Crystal  Symmetry  Case  Method  Remark  Result
TiNbSi4  F222  neutral Si_Nb center, 36-atom simulation cell, with respect to the elemental phases  MACE-MPA-0 (machine-learned potential)  -  defect formation energy 3.84 eV
CoCuSi2  Pmc21  -  PBE  doubtful: it includes the strain energy of another functional's geometry  energy of formation -0.23 eV per atom
InTe  -  atomically thin sheet  LDA  -  electron affinity 4.09 eV
Al4SeS3  P3m1  neutral S vacancy (site 2 of 3), 32-atom cell, from the pure elements  PBE+D3(BJ)  -  defect formation energy 3.84 eV
GdScSi2  Amm2  neutral Si vacancy (site 2 of 2), 28-atom cell  PBE  -  largest shift of a host atom 0.235 Å
CsRbTi4C2P2  I4mm  -  r2SCAN  -  volume 24.0 Å³ per atom
ordered Ge0.75Si0.25  P3m1  (11-20) surface plane, 10.0 Å thick hydrogen-passivated film  r2SCAN  -  calculated smallest direct gap 1.537 eV
ordered Hf0.5Ti0.5O2  Pmc21  neutral V_O center (next to 2 Ti), 24-atom simulation cell  r2SCAN  -  mean outward shift of the defect site's first shell of neighbours -0.047 Å; largest shift of a host atom 0.191 Å